Computed values

- Gd-doped tetragonal (P42/nmc) Hf0.5Zr0.5O2 with Gd on 6.25% of cation sites and compensating vacancies on 1.56% of O sites, -1% biaxial strain relative to the polar phase's (001) plane, lowest-energy orientation for this phase, one Hf15Zr15Gd2O63 SQS cell: r2SCAN (remark: the same calculation in r2SCAN+rVV10 missed its lab check; the tetragonal cell is distorted, and is tetragonal only on average) average low-frequency dielectric constant at constant strain 30.9, mechanically clamped static dielectric constant in the film's thickness direction, with the fourfold axis in that direction 21.8, lowest principal low-frequency permittivity at constant strain, electronic plus ionic 21.6, second-largest principal static permittivity at constant strain 33.5, largest principal static relative permittivity ε^S 37.5
- anatase TiO2 with 2 Ga for Ti and 1 W for Ti in 16 formula units, lowest arrangement found, stress-free, space group P-4m2, the ideal anatase cell's axes a ≤ b, single domain at 0 K and fixed strain: r2SCAN+rVV10 with PBEsol's Born charges and ε∞ (remark: this method missed its lab check) avg. static dielectric constant κ 39.3, static dielectric constant ε0 in the a direction 47.2, b-axis static dielectric constant 47.2, static permittivity parallel to the c axis 23.5
- O-deficient, Y-doped monoclinic HfO2 (P21/c), 6.25% of cation sites holding Y and 1.56% of O sites empty for charge neutrality, zero external stress, random alloy modelled by one Hf30Y2O63 SQS: LDA average low-frequency dielectric constant at constant strain 17.3, lowest principal low-frequency permittivity at constant strain, electronic plus ionic 14.3, second-largest principal static permittivity at constant strain 17.9, largest principal static relative permittivity ε^S 19.5
- Zr-doped rutile TiO2 (1 Zr replacing Ti in 8 formula units), (001)-oriented single-domain C2/m film, biaxial misfit strain um = 0%, parent rutile axes ordered a ≤ b, 0 K, fixed-strain boundary conditions: PBEsol (remark: the same calculation in r2SCAN+rVV10 missed its lab check; undoped rutile TiO2 comes out much too soft) avg. static dielectric constant κ 235, static relative permittivity along the film normal 314, static dielectric constant ε0 in the a direction 195, b-axis static dielectric constant 195, static permittivity parallel to the c axis 313
- monoclinic HfO2, space group P21/c, with Sc on 3.12% and Nb on 3.12% of cation sites, zero external stress, random alloy modelled by one Hf30ScNbO64 SQS: PBEsol average low-frequency dielectric constant at constant strain 18.7, lowest principal low-frequency permittivity at constant strain, electronic plus ionic 15.2, second-largest principal static permittivity at constant strain 19.3, largest principal static relative permittivity ε^S 21.5
- Ti-doped polar orthorhombic HfO2 (Pca2₁) with Ti on 6.25% of cation sites, (111) film, +1% epitaxial strain, one Hf30Ti2O64 SQS supercell: r2SCAN (remark: not checked against measurements) average low-frequency dielectric constant at constant strain 25.1, static relative permittivity εr along the film normal at constant strain 24.0, ⟨ε∞⟩ 4.82, static dielectric constant along the long a axis at fixed strain 21.3, ε22^S (static) 27.3, static dielectric constant along the polar c axis at fixed strain 26.7
- 8-formula-unit SrTiO3 perovskite supercell with 4 Ba substituted for Sr, one quasi-random cell, (110) film at +2% biaxial strain, space group Cc, pseudocubic axes a ≤ b, single domain at 0 K and fixed strain: r2SCAN+rVV10 with PBEsol's Born charges and ε∞ (remark: this method missed its lab check; for one orientation of the dopants; the cell is polar, so this may be a frozen ferroelectric's response; omits the quantum motion that keeps real SrTiO3 non-polar) avg. static dielectric constant κ 60.7, static relative permittivity along the film normal 71.1, static dielectric constant ε0 in the a direction 68.8, b-axis static dielectric constant 68.8, static permittivity parallel to the c axis 44.5
- polar orthorhombic ZrO2 whose cation sites are 12.5% Al and 6.25% Ti, with 3.12% of the O sites vacant to compensate, zero external stress, random alloy modelled by one Zr26Al4Ti2O62 SQS: HSE06 (remark: the polar phase is strongly distorted) average low-frequency dielectric constant at constant strain 25.3, static dielectric constant along the long a axis at fixed strain 21.0, ε22^S (static) 26.4, static dielectric constant along the polar c axis at fixed strain 28.4
- polar orthorhombic HfO2 (space group 29) with cation-site Pr at 6.25% and compensating O vacancies on 1.56% of the O sublattice, zero external stress, random alloy modelled by one Hf30Pr2O63 SQS: PBEsol average low-frequency dielectric constant at constant strain 23.0, static dielectric constant along the long a axis at fixed strain 20.5, ε22^S (static) 24.8, static dielectric constant along the polar c axis at fixed strain 23.8
- monoclinic (P21/c) HfO2 with Gd on 6.25% of the cation sites and compensating vacancies on 1.56% of the O sites, clamped to the polar phase's (001) plane at +3% biaxial strain, in its own lowest orientation, one quasi-random Hf30Gd2O63 cell: LDA (remark: not checked against measurements) average low-frequency dielectric constant at constant strain 17.6, εr,⊥ (static, clamped), long axis and twofold axis in the film's plane 19.4, ⟨ε∞⟩ 4.89, lowest principal low-frequency permittivity at constant strain, electronic plus ionic 15.2, second-largest principal static permittivity at constant strain 18.1, largest principal static relative permittivity ε^S 19.4
- monoclinic (P21/c) ZrO2 with Si on 18.8% of the cation sites, stress-free, one quasi-random Zr26Si6O64 cell: r2SCAN (remark: the monoclinic phase is strongly distorted; a more distorted form of the stress-free monoclinic phase is lower) average low-frequency dielectric constant at constant strain 20.6, lowest principal low-frequency permittivity at constant strain, electronic plus ionic 17.4, second-largest principal static permittivity at constant strain 20.2, largest principal static relative permittivity ε^S 24.3
- 8-formula-unit SrTiO3 perovskite supercell with 1 Zr substituted for Ti, stress-free, space group R3, pseudocubic axes a ≤ b ≤ c, single domain at 0 K and fixed strain: r2SCAN+rVV10 with PBEsol's Born charges and ε∞ (remark: this method missed its lab check; the cell is polar, so this may be a frozen ferroelectric's response; omits the quantum motion that keeps real SrTiO3 non-polar) avg. static dielectric constant κ 98.2, static dielectric constant ε0 in the a direction 98.2, b-axis static dielectric constant 98.2, static permittivity parallel to the c axis 98.2